First-principles data

a-Ga2O3, Ga atom (bonded to 6 O at 1.95 to 2.13 Å), defect-free, quenched sample 5
functional: LAK on r2SCAN geometries
remark: such values missed their lab check; a learned potential made the glass; the sign means little, as η is near 1
⁷¹Ga quadrupolar coupling constant C_Q: -3.9 MHz

a-Ga-Zn-O (cation ratio Ga:Zn = 2:1), Ga atom (bonded to 5 O; to 4 O without the defect; 3.70 Å from the defect) at interstitial H (charge -1; as H on metal; nearest metals Ga at 1.6 Å, Zn at 1.8 Å, Ga at 3.0 Å, Ga at 3.1 Å and Ga at 3.2 Å)
functional: HSE06 on r2SCAN geometries
remark: such values missed their lab check; a learned potential made the glass; usually not the lowest form at this charge; includes a lasting rearrangement of the glass
⁷¹Ga quadrupolar coupling constant C_Q: 15.5 MHz

a-In-Ga-O (cation ratio In:Ga = 1:5), Ga atom (neighbours O at 1.84, 1.85, 1.86 and 1.88 Å; nearest metal Ga at 3.16 Å; 2.27 Å from the defect) at an O vacancy (charge +2; the missing O was bonded to 1 In and 2 Ga; nearest metals Ga at 1.9 Å, In at 2.2 Å, Ga at 2.3 Å, Ga at 3.2 Å and Ga at 3.3 Å)
functional: r²SCAN
remark: such values missed their lab check; a learned potential made the glass
⁷¹Ga quadrupolar coupling constant C_Q: 20.3 MHz
electric field gradient asymmetry parameter: 0.48

non-crystalline In–Ga–Zn oxide with [In]:[Ga]:[Zn] = 1:3:6, Ga atom (bonded to 5 O; 2.77 Å from the defect) at interstitial H (charge -1; as a hydroxyl; nearest metals Ga at 2.5 Å, Zn at 2.7 Å, Ga at 2.8 Å, Zn at 2.9 Å and In at 2.9 Å)
functional: HSE06 on r2SCAN geometries
remark: such values missed their lab check; a learned potential made the glass; metals trap two of the electrons, and in HSE06 such forms are almost never as stable as charge +1; includes a lasting rearrangement of the glass
⁷¹Ga quadrupolar coupling constant C_Q: 24.9 MHz

non-crystalline In–Ga–Zn oxide with [In]:[Ga]:[Zn] = 1:4:1, Ga atom (bonded to 4 O at 1.82 to 1.85 Å) (the lower in coupling of 2 such), defect-free, quenched sample 4
functional: LAK on r2SCAN geometries
remark: such values missed their lab check; a learned potential made the glass
⁷¹Ga quadrupolar coupling constant C_Q: -11.8 MHz

amorphous In-Ga-Zn oxide (In:Ga:Zn = 2:3:1), Ga atom (bonded to 4 O; 3.54 Å from the defect) at an O vacancy holding one H (charge -1; as H on metal; the missing O was bonded to 1 In, 2 Ga and 1 Zn; nearest metals In at 1.6 Å, Ga at 2.0 Å, Ga at 2.1 Å, Zn at 2.7 Å and Ga at 3.5 Å)
functional: LAK on r2SCAN geometries
remark: such values missed their lab check; a learned potential made the glass; it may ionize in a larger cell; metals trap two of the electrons, and in HSE06 such forms are almost never as stable as charge +1; the sign means little, as η is near 1
⁷¹Ga quadrupolar coupling constant C_Q: -9.2 MHz

a-In-Ga-O (cation ratio In:Ga = 1:1), Ga atom (bonded to 4 O; 2.54 Å from the defect) at an O vacancy with one H 3.3 Å away (charge -1; as H on metal; the missing O was bonded to 1 In and 2 Ga; the metals nearest to the vacant site are In at 1.5 Å, Ga at 1.7 Å, Ga at 2.7 Å, Ga at 3.5 Å and In at 3.7 Å)
functional: LAK on r2SCAN geometries
remark: such values missed their lab check; a learned potential made the glass; metals trap two of the electrons, and in HSE06 such forms are almost never as stable as charge +1
⁷¹Ga quadrupolar coupling constant C_Q: 22.2 MHz

a-In-Ga-O (cation ratio In:Ga = 1:2), Ga atom (bonded to 4 O at 1.78 to 1.84 Å), defect-free, quenched sample 7
functional: LAK on r2SCAN geometries
remark: such values missed their lab check; a learned potential made the glass
⁷¹Ga quadrupolar coupling constant C_Q: 9.9 MHz